We ran HSE06 hybrid DFT on Cd on Ge's site in alpha-GeTe [R3m] (remark: this charge state isn't settled) and found that its minimum Cd–Te interatomic distance in charge state -1 is 2.96 Å and its Cd displacement from the ideal lattice site, charge state -1 is 0.04 Å.